Mo(110) slab with a p(2×1) array of O adatoms in threefold-coordinated hollows (½ monolayer), C atom (in C2H6N; bonded to 3 H and N; C-N 1.46 Å) of reacted Ta(NMe2)5 (split into C8H24N4Ta (on Mo and O) and C2H6N (on Mo)), adsorbed at an areal density of 0.89/nm² | RPBE ΔSCF on r2SCAN+rVV10 geometries (remark: its lab check passed, but had no case like this; other products may be lower) | core-level C 1s binding energy (from the Fermi level, calibrated to one measured line): 285.26 eV
La-substituted wurtzite AlN (16.7% cation-site substitution), (0001) thin film under +1% biaxial strain, one quasirandom Al40La8N48 supercell | r2SCAN+rVV10 (remark: this method missed its lab check) | electromechanical coupling kt²: 4.9 %
SiO2(101) (α-cristobalite, single SiOH: 4.9 nm⁻²), surface O atom (bonded to Si, and to Si of the adsorbate; 0.3 Å below the adsorbate-free surface's top heavy atom) beside the adsorbed product of the step O-Si(nPr)(OMe)2* + H2O → O-Si(OH)(OMe)2* + C3H8 (earlier: Si(nPr)(OMe)3 binds at O-H and loses OMe as MeOH), adsorbed at an areal density of 0.61/nm² | PBEsol ΔSCF on r2SCAN+rVV10 geometries (remark: its lab check passed, but had no case like this; the product may have lower forms) | core-level O 1s binding energy (from the vacuum level of the adsorbate-free surface, calibrated to one measured line): 537.98 eV | core-level O 1s binding-energy shift (relative to the substrate's own line): 0.03 eV
AlSb [F-43m], Zn on Al's site, charge -1, no free-carrier scattering, 1e20 defects/cm³ | PBEsol (partly with r2SCAN force constants) + T-matrix and Boltzmann transport (remark: the same calculation in r2SCAN missed its lab check on dopants that give free carriers; the defect's scattering is probably a little low) | mean phonon-defect scattering rate from the force-constant change alone (0.5 THz): 0.0036 ns⁻¹ | mean phonon-defect scattering rate from the force-constant change alone (1 THz): 0.089 ns⁻¹ | mean phonon-defect scattering rate from the force-constant change alone (1.5 THz): 2.8 ns⁻¹ | mean phonon-defect scattering rate from the force-constant change alone (2 THz): 9.1 ns⁻¹ | mean phonon-defect scattering rate from the force-constant change alone (3 THz): 3.8 ns⁻¹
amorphous 10:1:1 indium-gallium-zinc oxide, O atom (of a hydroxyl; neighbours In at 2.17 Å (which has 5 O), In at 2.20 Å (6 O), In at 2.31 Å (6 O); H at 0.971 Å; 0.97 Å from the defect) at interstitial H (charge -1; as a hydroxyl; nearest metals In at 2.5 Å, In at 2.6 Å, In at 2.8 Å, In at 2.8 Å and Zn at 3.4 Å) | LAK ΔSCF on r2SCAN geometries (remark: a learned potential made the glass; it may ionize in a larger cell; metals trap two of the electrons, and in HSE06 such forms are almost never as stable as charge +1; without the cell's charged background, about 0.2 eV higher per unit of positive charge) | core-level O 1s binding-energy shift (relative to its element's mean in the defect-free film): 2.10 eV
T-phase (P42/nmc) ZrO2 (001) film with 6 layers of metal ions and vacuum on both sides, indices referred to a 3.6 × 3.6 × 5.2 Å cell, 1 O adsorbed as peroxide per 26 Å² surface cell on each side | r2SCAN+rVV10 (remark: not checked against measurements) | mean cation Bader charge in cation layer 1 (counted from the surface, mean of both faces): 2.62 e | mean cation Bader charge in cation layer 2 (counted from the surface, mean of both faces): 2.68 e | mean cation Bader charge in cation layer 3 (counted from the surface, mean of both faces): 2.68 e
unsupported 8-cation-layer (101) slab cleaved from ferroelectric o-HfO2 (Pca21), spontaneous polarization along c, positive termination takes up 1 OH⁻ and negative termination 1 H⁺, both per 36 Å² | r2SCAN+rVV10 (remark: not checked against measurements) | mean bond length of O bound to 2 cations (at the polarization's negative face): 1.97 Å | mean Bader charge of O bound to 2 cations (at the polarization's negative face): -1.25 e | mean bond length of O bound to 3 cations (at the polarization's negative face): 2.13 Å | mean Bader charge of O bound to 3 cations (at the polarization's negative face): -1.32 e | mean bond length of OH bound to 2 cations (at the polarization's negative face): 2.22 Å | mean Bader charge of OH bound to 2 cations (at the polarization's negative face): -0.70 e
isolated Al⁰–S⁰ atom pair, lowest state found, referenced to the free atoms | scalar-relativistic Hartree-Fock (remark: not checked against measurements) | interaction energy (0.9 Å apart): 84.37 eV | interaction energy (1 Å apart): 58.08 eV | interaction energy (1.1 Å apart): 39.94 eV | interaction energy (1.2 Å apart): 26.58 eV | interaction energy (1.3 Å apart): 16.65 eV | interaction energy (1.4 Å apart): 9.508 eV
the reaction Al(C2H5)(EtCp)* → Al(C2H5)* + (EtCp)* on Al/Co-terminated CoAl(110) | optB88-vdW//rev-vdW-DF2 (remark: the same calculation in rev-vdW-DF2 missed its lab check; the program warned about an electronic state; the saddle has no imaginary mode on a rigid slab) | activation barrier from the adsorbed reactant: 0.49 eV
4H-SiC, O interstitial paired with a substitutional Al impurity at the Si site (O_i–Al_Si), 4H polytype, -1 charge state, Si site with 4 C neighbors at 1.88–1.89 Å | r2SCAN (remark: such values missed their lab check) | initial-state C 1s binding-energy shift from the perfect crystal (one atom 1.9 Å from the defect's centre): -1.56 eV | initial-state C 1s binding-energy shift from the perfect crystal (mean over 2 atoms 2.1 Å from the defect's centre): -1.12 eV | initial-state C 1s binding-energy shift from the perfect crystal (one atom 2.2 Å from the defect's centre): 0.46 eV | initial-state C 1s binding-energy shift from the perfect crystal (one atom 3.2 Å from the defect's centre): -1.02 eV | initial-state C 1s binding-energy shift from the perfect crystal (mean over 2 atoms 3.4 Å from the defect's centre): -0.33 eV
InP, substitutional C impurity at the P site (C_P), charge -1, Td symmetry, local vibrational mode: the only one, 3-fold degenerate | r2SCAN | isotope shift of the harmonic wavenumber (¹³C in place of ¹²C at the defect's C): -19.7 cm-1
AsH3 adsorbed on a free monolayer of h-BN, coverage 0.74 per nm², intact | HSE06-D3//r2SCAN+rVV10 (remark: not checked against measurements) | adsorption energy (negative if bound): -0.25 eV
loss of one N atom from adsorbed NHN to the Ni(111) surface, leaving NH* and N* | rev-vdW-DF2 (remark: this method missed its lab check) | activation barrier from the adsorbed reactant: 0.63 eV
defect complex V_O + 2 F near the heterointerface of an amorphous SiO2 film on amorphous InGaZnO4, depth in a-InGaZnO4 = 3.3 Å, relative to interface 1 | r2SCAN (remark: one site in one model; includes a wider rearrangement of the stack; a lower structure may be missing; not checked against measurements) | binding energy (positive if bound) relative to 2 free F atoms (Fermi level at the VBM of amorphous InGaZnO4): 5.72 eV | binding energy (positive if bound) relative to 2 free F atoms (Fermi level at mid-gap of amorphous InGaZnO4): 7.23 eV | binding energy (positive if bound) relative to 2 free F atoms (Fermi level at the CBM of amorphous InGaZnO4): 8.74 eV
amorphous InGaZnO4 with 6.9 OH per nm², C atom (bonded to H and 2 C; one of 3 alike) of intact adsorbed pyridine, coverage 0.86 per nm² | PBEsol ΔSCF on r2SCAN+rVV10 geometries (remark: its lab check passed, but had no case like this; one small patch, and a learned potential made the glass; the surface is metastable, as it has a lower form; a bond of the surface opens) | core-level C 1s binding energy (from the vacuum level of the adsorbate-free surface, calibrated to one measured line): 290.22 eV
interstitial O in amorphous In-Ga-Zn oxide (In:Ga:Zn = 4:1:1), at a site where it rests at charge 0 as a peroxide ion, with O bonded to Ga at 1.89 Å, In at 2.26 Å, and O bonded to Zn at 1.98 Å, In at 2.21 Å, Ga at 2.21 Å | HISS (remark: a learned potential made the glass; not checked against measurements, and a related check on crystals missed; a single hole may be bound too weakly; one site in one model; includes a lasting rearrangement of the glass) | transition level below conduction band (0/-1): 1.70 eV | transition level below conduction band (-1/-2): 1.47 eV | transition level above valence band (0/-1): 1.56 eV | transition level above valence band (-1/-2): 1.79 eV
a-TiO2 slab with 4.1 surface OH per nm², reaction [C5H6N]* + Ru(tmm)(CO)3 → [C5H6N]Ru(tmm)(CO)2* + CO (Ru(tmm)(CO)3 = tricarbonyl(trimethylenemethane)ruthenium) at a full inhibitor layer of pyridine (bound by pyridine + H* → C5H6N*; 1.4 per nm²), less one molecule per cell,, 1.46 nm² of surface per supercell | ωB97M-V//r2SCAN+rVV10 (remark: not checked against measurements; an unconfirmed saddle; one patch of a glass that a learned potential made) | transition-state energy (relative to the separated reactants): 1.16 eV | activation barrier (from the adsorbed state): 1.85 eV
bixbyite In2O3, substitutional S impurity at the O site (S_O), charge +1, spin 1/2, about C1 symmetry, nucleus: In with 5 O at 2.08 to 2.34 Å and 1 S at 2.36 Å, 2.36 Å from the atom with the most spin | PBEsol on HSE06 geometries (remark: this charge is never the stable one) | quadrupole coupling eQVzz/h of ¹¹⁵In: -200 MHz | net spin on the atom (in its Voronoi cell): 0.001 electrons
oxygen vacancy in a stack of (010)-oriented monoclinic HfO2 between two TiN(001) electrodes, in monoclinic HfO2, 9.4 Å from the outermost electrode layer at interface 2, site with 4 Hf nearest neighbours, areal density 9.4×10¹³ cm⁻² | HSE06 (remark: one site in one model) | charge state at the electrode's Fermi level: 0.00 e | number of Bader electrons that the electrode gains from the defect: 0.00 | shortest distance across the vacancy, Hf-Hf: 3.41 Å
sapphire (Al2O3), substitutional K impurity at the Al site (K_Al) | DD-RSH-CAM | distance from the K atom to its nearest neighbour, O (charge 0): 2.15 Å | displacement of the K atom from the lattice site (charge 0): 0.53 Å | distance from the K atom to its nearest neighbour, O (charge -1): 2.12 Å | displacement of the K atom from the lattice site (charge -1): 0.52 Å | distance from the K atom to its nearest neighbour, O (charge -2): 2.14 Å | displacement of the K atom from the lattice site (charge -2): 0.47 Å
asymmetric 43.2° grain boundary (5 -8 4)/(-10 -2 1) (Σ35) in fcc Al | RPBE (remark: not checked against measurements; a lower structure may exist; sensitive to the k-points) | grain boundary energy: 0.57 J/m²
uncovered (0001) face of ruthenium, band of the Ru-B stretch of B bonded to two Cl and three Ru (mixed with the skeletal bend at B bonded to two Cl and three Ru; one mode per cell) at the reacting site after the step BCl3 → BCl2* + Cl*, computational cell 1.0 nm² in area | rev-vdW-DF2 (remark: such values missed their lab check in r2SCAN+rVV10; the product may have lower forms) | harmonic wavenumber: 400 cm-1
wet-etch step in which aqueous HF2⁻ breaks the Si(OH)2-Si bond on a Si(100)-like edge of the H-capped Si10 cage, microsolvated by 3 extra waters, 1 mol/L etchant, associative route | PBE0-D3(BJ)/SMD//B3LYP-D4 (remark: this method missed its lab check; the change with temperature is unreliable) | log10 of the Eyring rate per bond in s⁻¹ (80 °C, 1 mol/L of etchant): 3.1
the aqueous equilibrium [Cr(H2O)6]³⁺ + HPO4²⁻ ⇌ [Cr(HPO4)(H2O)5]⁺ + H2O, ligand, in any protonation state: phosphate | r2SCAN-D4/SMD//B3LYP-D4 with 12 explicit outer waters (remark: the same calculation in ωB97M-V/SMD missed its lab check; the method's mean absolute error on like measurements is 1.9 log units) | log10 of the binding constant at 25 °C: 9.8
the reactant complex of the gas-phase reaction MoO2Br2 + SiH(NH2)3 → MoH(O)2Br + SiBr(NH2)3, singlet; second reactant: a molecular model of a hydride on nitride; surface modeled: silicon nitride | PW6B95-D3(BJ)//ωB97X-D3(BJ) (remark: not checked against measurements) | enthalpy at 298 K relative to the separated reactants: -63.3 kJ/mol
amorphous 1:3:2 indium-gallium-zinc oxide, In atom (neighbours O at 2.05, 2.11, 2.19, 2.21, 2.27 and 2.39 Å; nearest metal Ga at 2.99 Å), no defects, quench #2 | LAK ΔSCF on r2SCAN geometries (remark: not checked against measurements; a learned potential made the glass) | core-level In 3d binding-energy shift (relative to its element's mean in the defect-free film): -0.34 eV
molecule of N2 occupying an interstice in an amorphous oxide of In and Zn in the atomic ratio 1:5, at a site beside a void where it rests at charge 0 as an N2 molecule, with N bonded to Zn at 2.26 Å, and N bonded to Zn at 2.44 Å, Fermi level at the conduction band minimum, against N2 gas | HISS (remark: a learned potential made the glass; not checked against measurements; without dispersion; one site in one model; includes a lasting rearrangement of the glass) | formation energy (charge 0): 1.48 eV
gaseous RhF(NH2)⁺, triplet, cation of: amidofluororhodium | r2SCAN-D4//ωB97X-D3(BJ) (remark: a ground state's spin is unsure) | electronic energy of the quintet relative to the triplet: 0.27 eV
F in place of one Ru atom in the top plane of the Al/Ru-terminated RuAl(110) surface, F relaxes off the site | rev-vdW-DF2 | height of F above the clean surface's top atoms: 1.32 Å | displacement of F from the lattice site: 2.32 Å | distance from F to the nearest Al: 1.76 Å | Bader charge of F: -0.84 e | largest displacement of a host atom: 0.15 Å
Cu2Al3 [P-3m1], Cl interstitial (Cl_i) | r2SCAN + defect scattering theory (remark: not checked against measurements; another form has nearly the same energy) | residual resistivity in the dilute limit (averaged over directions): 16.0 μΩ cm per at.% | residual resistivity in the dilute limit (along a): 14.0 μΩ cm per at.% | residual resistivity in the dilute limit (along c): 20.0 μΩ cm per at.%
gas-phase ligand-exchange reaction Zn(CH3)2 + SiH3N(CH3)2 → Zn(N(CH3)2)(CH3) + SiH3CH3 | ωB97M-V//ωB97X-D3(BJ) | Eckart tunneling factor at the highest transition state (100 °C): 1.1 | Eckart tunneling factor at the highest transition state (200 °C): 1 | Eckart tunneling factor at the highest transition state (300 °C): 1 | Eckart tunneling factor at the highest transition state (400 °C): 1
isolated Ne⁰–Lu⁰ atom pair, lowest state found, referenced to the free atoms | scalar-relativistic LDA (remark: not checked against measurements) | interaction energy (2 Å apart): 0.863 eV | interaction energy (2.2 Å apart): 0.401 eV | interaction energy (2.4 Å apart): 0.178 eV | interaction energy (2.6 Å apart): 0.070 eV | interaction energy (2.8 Å apart): 0.014 eV | interaction energy (3 Å apart): -0.016 eV